Computed values

- ScZrZn2 in P4/mmm, (110) surface, 6.9 Å film: r2SCAN+SOC specific surface energy 1.6 J m-2
- RuCuAl3 in I4mm, tetragonal, (110) surface, 6.6 Å thick: r2SCAN meta-GGA specific surface energy 1.4 J m-2
- CdZn2S3 in R3m, rhombohedral, (11-20) surface, 3.9 Å thick: BLYP (remark: doubtful: it includes the strain energy of another functional's geometry) specific surface energy 0.3 J m-2
- K2CdSbH in P21/m, monoclinic, (010) surface, 7.2 Å thick: r2SCAN meta-GGA specific surface energy 0.3 J m-2
- Sc2AsTe in R-3m, (11-20) surface, 13.8 Å film: r2SCAN+rVV10 specific surface energy 1.3 J m-2
- YAlC in Cmcm, orthorhombic, (110) surface, 16.2 Å thick: HISS (remark: doubtful: it includes the strain energy of another functional's geometry) specific surface energy 2.4 J m-2
- Y3Rh2Au3 in P-62m, (10-10) surface, 6.2 Å film: r2SCAN meta-GGA specific surface energy 1.6 J m-2
- Sc2RuSn in P4/mmm, tetragonal, (110) surface, 6.8 Å thick: HSE03 (remark: doubtful: it includes the strain energy of another functional's geometry) specific surface energy 1.4 J m-2
- La2AgP2O in C2/m, monoclinic, (110) surface, 12.1 Å thick: MS0 (remark: doubtful: it includes the strain energy of another functional's geometry) specific surface energy 1.0 J m-2
- K2NiO2 in I4/mmm, tetragonal, (110) surface, 8.3 Å thick: LDA+U specific surface energy 0.3 J m-2
- Zr2Ni3Sn2 in R3m, rhombohedral, (11-20) surface, 10.9 Å thick: PET-OMat-S (machine-learned potential) specific surface energy 1.5 J m-2
- Fe4ZnGa in C2/m, monoclinic, (100) surface, 3.5 Å thick: DFT (PBEsol) specific surface energy 2.6 J m-2
- K2MgCoH6 in P-3m1, (11-20) surface, 8.6 Å film: HSE06 hybrid DFT (remark: doubtful: it includes the strain energy of another functional's geometry) specific surface energy 0.2 J m-2
- ordered Ba0.25Ca0.75Se in P4/mmm, tetragonal, (110) surface, 15.3 Å thick: rev-vdW-DF2 (remark: doubtful: it includes the strain energy of another functional's geometry) specific surface energy 0.4 J m-2
- TiCo3 in I4/mmm, tetragonal, (100) surface, 7.1 Å thick: MEAM (force field) specific surface energy 2.6 J m-2
- SrPd2Al in Pmmn, (100) surface, 8.6 Å film: DFT-LDA (remark: doubtful: it includes the strain energy of another functional's geometry) specific surface energy 1.2 J m-2